DFT results

At the HSE06 hybrid DFT level, the (100) facet of RbK2OsO4 (rubidium potassium osmium oxide) in I-4m2 (thickness t = 12.7 Å) shows a calculated energy gap of 1.0 eV.
According to r2SCAN+D3(BJ), a 2D sheet of WMoS3Se in C2/m (number of layers: 2) has a mean nearest-neighbour (NN) spacing of 2.422 Å, a vertical height h between the lowest and highest atoms of 9.588 Å and a mean layer spacing of 6.418 Å.
According to SCAN, a Mo dopant on an Au site in purple plague (gold dialuminide) in Fm-3m (12.5% Mo substitution) has a density of states N(E) averaged over approximately EF ± 0.4 eV of 0.338 states/eV per atom.
According to BEEF-vdW, the (110) facet of Co2Pt intermetallic in I4/mmm (thickness t = 5.6 Å) has a density of states N(E) averaged over approximately EF ± 0.2 eV of 1.242 states/eV per atom, an electron spin polarization in an energy window around EF of -64.86 % and a maximum site-projected spin moment of 1.921 μ_B.
At the r2SCAN meta-GGA level, an Ag dopant on an Ir site in CaIrPtSi2 (calcium iridium platinum silicide) in Cmme (1 in every 6 substituted) shows an a of 5.820 Å, a b-axis length of 5.845 Å, a c lattice constant of 10.07 Å, a ⟨dNN⟩ (dopant site, 4-fold coordination) of 2.546 Å and a relative variation of the volume per atom of 0.891 %.
According to vdW-DF-cx, the (010) facet of Ti2Ni2GeSi in Pmc21 (thickness t = 7.0 Å) has a vacuum work function of 3.7 eV.
At the DFT (PBEsol) level, a neutral Rh monovacancy in cubic Laves phase CaRh2 (Ca-rich case, periodic cell with 24 atoms) shows a defect formation energy of 0.9 eV.
At the HISS level, AgCuF3 in Pnma shows a magnetization M of 0.2 Bohr magnetons per atom.